DFT results

Task: estimate the GW (G0W0 from r²SCAN) result for Sr₂FeAsO₆ (I4/m) (spins alternating (110) planes) (remark: doubtful: differences from other cells or methods may come from unequal k-meshes, smearings or other settings).
Answer: strong optical absorption onset E_onset at 10 μm⁻¹ 3.786 eV, reflectance R at λ = 589 nm 16.68 %, 589 nm refractive index 2.381, 193 nm refractive index 1.570 and optical constant k at λ = 193 nm 0.807

When SrTe (Fm-3m) at ambient pressure is measured, the refractive index is 2.41 (at 589 nm).
Q: What does r²SCAN give for CsCl-type SrTe (Pm-3m) (at 2 GPa)?
A: The strong optical absorption onset E_onset at 10 μm⁻¹ is 2.194 eV, the reflectance R at λ = 589 nm is 28.54 %, the 589 nm refractive index is 3.243, the optical constant k at λ = 589 nm is 0.387, the 193 nm refractive index is 1.708 and the optical constant k at λ = 193 nm is 1.895.

In experiments on CaTiO3 (perovskite, orthorhombic, Pnma), the refractive index is 2.38 (at 589 nm).
Q: What does r²SCAN+rVV10 give for cubic perovskite CaTiO₃?
A: The strong optical absorption onset E_onset at 10 μm⁻¹ is 3.142 eV, the reflectance R at λ = 589 nm is 18.85 %, the 589 nm refractive index is 2.535, the optical constant k at λ = 589 nm is 0.000, the 193 nm refractive index is 1.894 and the optical constant k at λ = 193 nm is 1.039.

Q: What does PBE0 give for ordered CdPbSe₁.₅Te₀.₅ (P3m1) (on the lattice of Cd2Hg2Se3Te)?
A: The strong optical absorption onset E_onset at 10 μm⁻¹ is 2.914 eV, the reflectance R at λ = 589 nm is 23.52 %, the 589 nm refractive index is 2.883, the optical constant k at λ = 589 nm is 0.000, the 193 nm refractive index is 2.294 and the optical constant k at λ = 193 nm is 2.187.

Q: What does HSE06 give for AgGaSeSO8 (C2/m) (C2/m order with 100% unlike pairs)?
A: The strong optical absorption onset E_onset at 10 μm⁻¹ is 6.321 eV, the reflectance R at λ = 589 nm is 7.125 %, the 589 nm refractive index is 1.728, the optical constant k at λ = 589 nm is 0.000, the 193 nm refractive index is 1.990 and the optical constant k at λ = 193 nm is 0.173.

As measured, HfO2 (phase not stated) has a refractive index of 1.95 (infrared).
Q: What does r²SCAN give for OII-HfO₂?
A: The strong optical absorption onset E_onset at 10 μm⁻¹ is 5.696 eV, the reflectance R at λ = 589 nm is 15.80 %, the 589 nm refractive index is 2.319, the optical constant k at λ = 589 nm is 0.000, the 193 nm refractive index is 3.265 and the optical constant k at λ = 193 nm is 0.540.

Task: estimate the HSE06 result for titanite-type CaGe₂O₅ (C2/c) (at 16 GPa).
Answer: strong optical absorption onset E_onset at 10 μm⁻¹ 6.645 eV, reflectance R at λ = 589 nm 8.441 %, 589 nm refractive index 1.819, optical constant k at λ = 589 nm 0.000, 193 nm refractive index 2.135 and optical constant k at λ = 193 nm 0.122

Q: What does SCAN+rVV10 give for Ca₂YSbO₆ (Fm-3m)?
A: The strong optical absorption onset E_onset at 10 μm⁻¹ is 5.572 eV, the reflectance R at λ = 589 nm is 10.37 %, the 589 nm refractive index is 1.950, the optical constant k at λ = 589 nm is 0.000, the 193 nm refractive index is 2.811 and the optical constant k at λ = 193 nm is 1.179.

Task: estimate the HSE06 result for CaGeC₂O₆ (R-3).
Answer: strong optical absorption onset E_onset at 10 μm⁻¹ 4.967 eV, reflectance R at λ = 589 nm 9.150 %, 589 nm refractive index 1.867, optical constant k at λ = 589 nm 0.000, 193 nm refractive index 2.107 and optical constant k at λ = 193 nm 0.458

Task: estimate the DD-r²SCANH result for HgCN₂ (P2₁/c) (-0.5% biaxial strain in the (001) plane).
Answer: strong optical absorption onset E_onset at 10 μm⁻¹ 4.643 eV, reflectance R at λ = 589 nm 12.74 %, 589 nm refractive index 2.110, optical constant k at λ = 589 nm 0.000, 193 nm refractive index 2.111 and optical constant k at λ = 193 nm 1.085

Q: What does PBEsol give for InWN3 (Pmc21) (+3% biaxial strain in the (001) plane)?
A: The strong optical absorption onset E_onset at 10 μm⁻¹ is 1.756 eV, the reflectance R at λ = 589 nm is 44.85 %, the 589 nm refractive index is 4.772, the optical constant k at λ = 589 nm is 1.139, the 193 nm refractive index is 1.967 and the optical constant k at λ = 193 nm is 1.894.

Task: estimate the PBE0 result for Ca₃Mg₂Li₂P₄ (P-3m1).
Answer: strong optical absorption onset E_onset at 10 μm⁻¹ 3.651 eV, reflectance R at λ = 589 nm 21.18 %, 589 nm refractive index 2.705, optical constant k at λ = 589 nm 0.000, 193 nm refractive index 2.332 and optical constant k at λ = 193 nm 1.955

Q: What does mTASK give for Sc₂In₂Sb₃F₃ (C2)?
A: The strong optical absorption onset E_onset at 10 μm⁻¹ is 1.453 eV, the reflectance R at λ = 589 nm is 38.06 %, the 589 nm refractive index is 3.517, the optical constant k at λ = 589 nm is 1.520, the 193 nm refractive index is 1.248 and the optical constant k at λ = 193 nm is 1.487.

Task: estimate the r²SCAN result for Ba₂CuInO₃S (P4/nmm).
Answer: strong optical absorption onset E_onset at 10 μm⁻¹ 2.984 eV, reflectance R at λ = 589 nm 17.94 %, 589 nm refractive index 2.457, optical constant k at λ = 589 nm 0.163, 193 nm refractive index 2.518 and optical constant k at λ = 193 nm 0.986

Task: estimate the r²SCAN result for LuMoN₃ (Ama2).
Answer: strong optical absorption onset E_onset at 10 μm⁻¹ 2.082 eV, reflectance R at λ = 589 nm 33.31 %, 589 nm refractive index 3.649, optical constant k at λ = 589 nm 0.522, 193 nm refractive index 2.042 and optical constant k at λ = 193 nm 1.734

Task: estimate the HSE06 result for Ag3HfF7 (R3m).
Answer: strong optical absorption onset E_onset at 10 μm⁻¹ 4.456 eV, reflectance R at λ = 589 nm 6.331 %, 589 nm refractive index 1.672, optical constant k at λ = 589 nm 0.000, 193 nm refractive index 1.750 and optical constant k at λ = 193 nm 0.117

Q: What does HSE06 give for CaNbVO₆ (P-1) (P-1 order with 67% unlike pairs)?
A: The strong optical absorption onset E_onset at 10 μm⁻¹ is 4.451 eV, the reflectance R at λ = 589 nm is 13.65 %, the 589 nm refractive index is 2.172, the optical constant k at λ = 589 nm is 0.000, the 193 nm refractive index is 2.565 and the optical constant k at λ = 193 nm is 0.810.

Q: What does mBJ give for BiTeF (P3m1)?
A: The strong optical absorption onset E_onset at 10 μm⁻¹ is 2.442 eV, the reflectance R at λ = 589 nm is 33.75 %, the 589 nm refractive index is 3.763, the optical constant k at λ = 589 nm is 0.183, the 193 nm refractive index is 0.770 and the optical constant k at λ = 193 nm is 1.513.

In the lab, unstrained MnSe (cubic, Fm-3m) shows a refractive index of 2.697.
Q: What does HSE06 give for MnSe (P-3m1) (+2% biaxial strain in the (0001) plane, other dimensions held)?
A: The strong optical absorption onset E_onset at 10 μm⁻¹ is 3.282 eV, the reflectance R at λ = 589 nm is 19.28 %, the 589 nm refractive index is 2.566, the optical constant k at λ = 589 nm is 0.000, the 193 nm refractive index is 2.145 and the optical constant k at λ = 193 nm is 1.200.

As measured, KCN (Fm-3m) at ambient pressure has a refractive index of 1.41 (single crystal, at 589 nm, 298 K).
Q: What does HSE06 give for KCN (Cc) (at 1 GPa)?
A: The strong optical absorption onset E_onset at 10 μm⁻¹ is 7.656 eV, the reflectance R at λ = 589 nm is 4.315 %, the 589 nm refractive index is 1.524, the optical constant k at λ = 589 nm is 0.000, the 193 nm refractive index is 1.720 and the optical constant k at λ = 193 nm is 0.000.

Q: What does HSE06 give for PbTiAs₂O₈ (C2/m) (on the lattice of BaTiAs2O8)?
A: The strong optical absorption onset E_onset at 10 μm⁻¹ is 4.802 eV, the reflectance R at λ = 589 nm is 9.891 %, the 589 nm refractive index is 1.918, the optical constant k at λ = 589 nm is 0.000, the 193 nm refractive index is 2.075 and the optical constant k at λ = 193 nm is 0.744.

Task: estimate the HSE06 result for rhombohedral Ba₂BiTaO₆ (at 2 GPa).
Answer: strong optical absorption onset E_onset at 10 μm⁻¹ 4.266 eV, reflectance R at λ = 589 nm 13.81 %, 589 nm refractive index 2.183, optical constant k at λ = 589 nm 0.000, 193 nm refractive index 2.690 and optical constant k at λ = 193 nm 1.007

Q: What does HSE06 give for ordered InMo₀.₅W₀.₅N₃ (R3)?
A: The strong optical absorption onset E_onset at 10 μm⁻¹ is 2.826 eV, the reflectance R at λ = 589 nm is 30.76 %, the 589 nm refractive index is 3.490, the optical constant k at λ = 589 nm is 0.000, the 193 nm refractive index is 1.948 and the optical constant k at λ = 193 nm is 1.474.

Task: estimate the HSE06 result for CaTiP2O8 (C2/m) (+1.2% biaxial strain in the (100) plane).
Answer: strong optical absorption onset E_onset at 10 μm⁻¹ 4.701 eV, reflectance R at λ = 589 nm 8.530 %, 589 nm refractive index 1.825, optical constant k at λ = 589 nm 0.000, 193 nm refractive index 1.848 and optical constant k at λ = 193 nm 0.294

Q: What does r²SCAN give for Ba₂Pb₄TiO₈ (I4/mmm)?
A: The strong optical absorption onset E_onset at 10 μm⁻¹ is 2.572 eV, the reflectance R at λ = 589 nm is 24.43 %, the 589 nm refractive index is 2.911, the optical constant k at λ = 589 nm is 0.336, the 193 nm refractive index is 1.818 and the optical constant k at λ = 193 nm is 1.413.

Measurements on KAlSiO4 (kalsilite, P63) find a refractive index of 1.54 (at 589 nm, anisotropic crystal).
Q: What does r²SCAN give for KAlSiO₄ (I-4)?
A: The strong optical absorption onset E_onset at 10 μm⁻¹ is 7.349 eV, the reflectance R at λ = 589 nm is 4.261 %, the 589 nm refractive index is 1.520, the optical constant k at λ = 589 nm is 0.000, the 193 nm refractive index is 1.708 and the optical constant k at λ = 193 nm is 0.004.

Q: What does HSE06 give for 2H-WTe₂ (-0.75% uniaxial strain along [11-20]) (remark: doubtful)?
A: The strong optical absorption onset E_onset at 10 μm⁻¹ is 1.740 eV.

Q: What does RS-DDH give for ZnHfN₂ (I4₁/amd)?
A: The strong optical absorption onset E_onset at 10 μm⁻¹ is 3.646 eV, the reflectance R at λ = 589 nm is 24.78 %, the 589 nm refractive index is 2.982, the optical constant k at λ = 589 nm is 0.000, the 193 nm refractive index is 2.030 and the optical constant k at λ = 193 nm is 1.922.

Q: What does r²SCAN give for Cd₂ZnSe₂Te (P3m1)?
A: The strong optical absorption onset E_onset at 10 μm⁻¹ is 2.662 eV, the reflectance R at λ = 589 nm is 23.57 %, the 589 nm refractive index is 2.867, the optical constant k at λ = 589 nm is 0.227, the 193 nm refractive index is 1.725 and the optical constant k at λ = 193 nm is 1.631.

Q: What does HLE17 give for SnCdSSe (P2/m) (-2.4% biaxial strain in the (001) plane)?
A: The strong optical absorption onset E_onset at 10 μm⁻¹ is 1.806 eV, the reflectance R at λ = 589 nm is 43.72 %, the 589 nm refractive index is 4.558, the 193 nm refractive index is 1.010 and the optical constant k at λ = 193 nm is 1.726.

Q: What does PBEsol give for PbN₃Br (P2₁/m) (on the lattice of PbN3Cl)?
A: The strong optical absorption onset E_onset at 10 μm⁻¹ is 2.864 eV, the reflectance R at λ = 589 nm is 25.10 %, the 589 nm refractive index is 3.008, the optical constant k at λ = 589 nm is 0.000, the 193 nm refractive index is 1.521 and the optical constant k at λ = 193 nm is 1.905.

Q: What does evGW0@r²SCAN give for B4BiAsSb2 (Amm2) (+1.6% biaxial strain in the (001) plane, other dimensions held)?
A: The strong optical absorption onset E_onset at 10 μm⁻¹ is 2.913 eV, the reflectance R at λ = 589 nm is 32.45 %, the 589 nm refractive index is 3.646, the optical constant k at λ = 589 nm is 0.076, the 193 nm refractive index is 2.142 and the optical constant k at λ = 193 nm is 3.171.